* tetragonal Ba<sub>3</sub>Sr<sub>9</sub>Al<sub>4</sub>O<sub>16</sub>F<sub>4</sub> in P422, tetragonal: HSE calculated electronic band gap 6.1 eV